cubic Al [No. 225], exchange of a solute Ge atom with a neighboring Al vacancy, jump vector (0, 0.5, 0.5) in fractional coordinates, jump length 2.83 Å
functional: DFT-PBEsol
remark: not checked against measurements
energy barrier Eb: 0.41 eV

reduced-density amorphous InGaZnO4 (ρ = 5.24 g cm⁻³), Ga atom (bonded to 4 O; 3.67 Å from the defect) at an O vacancy holding two H (charge 0; as two H on metals; the missing O was bonded to 2 Ga and 2 Zn; nearest metals Ga at 1.8 Å, Zn at 2.1 Å, Ga at 2.7 Å, Zn at 2.7 Å and Zn at 3.6 Å)
functional: LAK on r²SCAN geometries
remark: such values missed their lab check; a learned potential made the glass; includes a lasting rearrangement of the glass
⁷¹Ga QCC (C_Q): -9.2 MHz

C–Kr pair (neutral atoms, isolated), lowest potential curve found, separated-atom asymptote set to zero
functional: scalar-relativistic CCSD(T)
remark: not checked against measurements
V(r = 0.4 Å): 911.0 eV
V(r = 0.45 Å): 659.4 eV
V(r = 0.5 Å): 489.4 eV
V(r = 0.6 Å): 289.0 eV
V(r = 0.7 Å): 181.2 eV
V(r = 0.8 Å): 115.0 eV

amorphous SiO2 with 4.1 F per nm², reaction F* + HfCl4 → Cl* + HfFCl3, 1.45 nm² cell, gas at 10 Pa
functional: transition-state theory on HSE06-D3(BJ)//r²SCAN+rVV10
remark: r2SCAN+rVV10 missed its lab check on sticking probabilities; an unconfirmed saddle; one patch of a glass that a learned potential made; the slab has a lower form; with estimated vibrations
Arrhenius activation energy of the surface reaction starting from the adsorbed state at 250 °C: 1.05 eV
log10 of the rate constant from the adsorbed state in s⁻¹ at 250 °C: 2.2
log10(k_rev/s⁻¹) at 250 °C: 7.3
decadic logarithm of the reaction probability per incident molecule at 250 °C: -8.1

otherwise H-covered Si(001)-2×1, band of the Ge-Cl stretch of Cl bonded to Ge (one mode per cell) at the reacting site after the step SiH3Cl(g) → SiH3* + Cl* (at neighbouring atoms of two dimers in one row (bare Ge and bare Ge)), 2.4 nm² cell
functional: r²SCAN+rVV10
remark: the product may have lower forms
ω_harm: 373 cm-1
harmonic vibrational frequency upon H-to-D isotopic substitution: 372 cm-1

Mg/Sn co-substituted wurtzite AlN with cation-site fractions of 12.5% Mg and 12.5% Sn, 0 GPa, one Al36Mg6Sn6N48 quasirandom supercell, lowest of the unconstrained ferroelectric switching paths found, 48 formula units
functional: DFT (r2SCAN)
remark: not checked against measurements
ferroelectric switching energy barrier: 72.0 meV per formula unit

polar o-Hf0.5Zr0.5O2 with 6.25% of the cations replaced by Y and 1.56% of the O sites left vacant as compensation, (001) film, in-plane biaxial strain +1%, a single quasi-random Hf15Zr15Y2O63 configuration
functional: r²SCAN+rVV10
remark: not checked against measurements
cell length a: 5.315 Å
cell parameter b: 5.105 Å
lattice constant c: 5.061 Å

β-Si3N4, Cr at the Si position, charge +1, spin 1/2, about Cs symmetry, nucleus: Si with 4 N at 1.72 to 1.77 Å, 3.06 Å from the atom with the most spin
functional: PBEsol on HSE06 geometries
remark: the isotropic part lacks core polarization
isotropic part of the ²⁹Si hyperfine tensor: -11.5 MHz
anisotropic HF interaction constant b for ²⁹Si (defined by A∥ = a + 2b): -1.37 MHz

short-circuited Mo(110)/Hf0.5Zr0.5O2(001)/Mo(110) capacitor with a polar Pca2_1 film, 8 cation planes thick, ordered alloy, bcc Mo strained to fit the film, single domain, polarization counted from cubic fluorite, with Si in place of all the outermost cations at its top interface, polarized away from the top interface
functional: PBEsol on r²SCAN+rVV10 geometries
remark: not checked against measurements
n-type Schottky barrier shift at the top interface with respect to the stoichiometric case: -0.11 eV

CuAu-I ordered In0.5Ga0.5As [No. 115], As self-interstitial, alternating In and Ga (001) planes (real alloy largely random), charge state +1
functional: DFT (r2SCAN)
Bader charge of one In atom 3.7 Å from the defect center: 0.74 e
mean Bader charge per atom for 2 In atoms lying 4.1 Å from the defect center: 0.70 e
Bader charge of one Ga atom 4.2 Å from the defect center: 0.69 e
mean Bader charge per atom for 2 In atoms lying 4.3 Å from the defect center: 0.71 e
Bader charge of one Ga atom 4.4 Å from the defect center: 0.68 e
mean Bader charge per atom for 2 In atoms lying 4.5 Å from the defect center: 0.71 e

a-HfO2 (6.7 OH/nm²), reaction [C4H4N]* + Hf(NMe2)4 → NMe2* + [C4H4N]Hf(NMe2)3 (Hf(NMe2)4 = tetrakis(dimethylamido)hafnium) at a full inhibitor layer of pyrrole (bound by pyrrole + OH* → C4H4N* + H2O; 3.3 per nm²), less one molecule per cell,, surface cell area 1.19 nm²
functional: optB88-vdW//r²SCAN+rVV10
remark: not checked against measurements; one patch of a glass that a learned potential made
energy of the adsorbed products relative to the separated reactants: -0.89 eV
ΔE_rxn (separated reactants → separated products): -0.02 eV

otherwise H-covered Ge(001)-2×1 under −1.5% in-plane strain, reaction Cl* + H* → HCl(g) (recombinative desorption; both atoms leave one Ge atom) with both atoms from the first of two neighbouring top atoms that aren't dimerised (GeH-Cl and GeH-H), 2.48 nm² supercell
functional: ωB97M-V//r²SCAN+rVV10 with a CCSD(T) cluster correction
remark: not checked against measurements
energy of reaction to the separated products: 1.59 eV
E_rxn, adsorbed final state, no desorption: 1.44 eV
desorption energy E_des (gaseous product): 0.15 eV

beta-Ga2O3 [No. 12], S at the O position, charge +2, on the O site with 3 Ga at 1.84 to 1.94 Å, atom: S with 1 O at 1.69 Å and 3 Ga at 2.25 to 2.68 Å, part of the defect
functional: PBEsol ΔSCF on r²SCAN geometries
remark: such values missed their lab check, which had only other elements
S 2p BE shift referenced to the sulfur-on-oxygen defect with charge 0: 2.79 eV

c-In2O3, interstitial K atom, dopant-favourable growth limit, μ_K − μ_K(elemental) = -1.11 eV
functional: r²SCAN with HSE06 band edges + a hydrogenic model with r²SCAN's band mass
remark: a lower state may be missing; not checked against measurements
defect formation energy at the valence band maximum (q = 0): 3.72 eV

reaction Mo(CH3C(CH2)(CH3)N)* → Mo* + CH3C(CH2)(CH3)N* on Mo/Si-terminated tetragonal MoSi2(110)
functional: harmonic transition-state theory on RPBE//rev-vdW-DF2
remark: the saddle has no imaginary mode on a rigid slab
log10 kf(200 °C) in s⁻¹: 3.0
log10 kf(300 °C) in s⁻¹: 4.8
log10 kf(400 °C) in s⁻¹: 6.0
common logarithm of the rate constant of the back reaction in s⁻¹ per site, at 300 °C and unit coverages: 4.4

an isolated pair of neutral Hf and Au atoms, lowest electronic state found, relative to the separate atoms
functional: scalar-relativistic Hartree-Fock
remark: not checked against measurements
V(r = 1 Å): 299.7 eV